| formula | symmetry | theory | volume [Å³/atom] |
|---|---|---|---|
| ordered Zr$_{0.875}$Ti$_{0.125}$Mo$_2$O$_8$ | No. 12 | rev-vdW-DF2 | 16.2 |
| Li2Tl2SnTe4 | Fmm2 | r²SCAN+rVV10 | 30.1 |
| CaZn5 | P6/mmm | r²SCAN+rVV10 | 16.8 |
| Zr$_3$AsTe$_3$ | No. 156 | r²SCAN+rVV10 | 25.8 |